First-principles data

ZnSb2 (P21/c) / DFT-HSE06 / calculated band gap: 0.87 eV
NbMnCo2 (#225) / DFT-r2SCAN / shear modulus: 95 GPa / Young's modulus: 244 GPa
Sr2HgWO6 (#14) / r2SCAN's bands and phonons, by Fröhlich's formula / Fröhlich coupling α of the more strongly coupled carrier, with r2SCAN's phonons: 2.6
RhCu3Be4 (#229) / DFT-r2SCAN / formation energy: -0.27 eV per atom
Ti3Ag7C2 (#164) / DFT-r2SCAN / volume: 15.3 Å³ per atom
Sc6Au5 (Immm), (015) surface / DFT-r2SCAN / surface energy: 1.24 J/m²
half-Heusler MgAuSn (#216) / DFT-r2SCAN / net magnetic moment: 0.00 μB per atom
LaCuO2 (#194) / r2SCAN+U / net magnetic moment: 0.00 μB per atom
Ga2AlO4 (20-1) (#12), alternative termination / DFT-r2SCAN / surface energy: 0.95 J/m²
SrCr2O7 (#14), spin-restricted / DFT-r2SCAN / formation energy: -2.17 eV per atom
WTeSe (#186) / r2SCAN+rVV10 / bulk modulus: 47 GPa
Ti2GeO6 (#136) / DFT-r2SCAN / net magnetic moment: 0.00 μB per atom